Calculated properties

With DFT (r2SCAN), we obtain for RbCuF3 (I4/mcm, #140) a modulus of elasticity in shear of 29 GPa and a Young's modulus E of 73 GPa.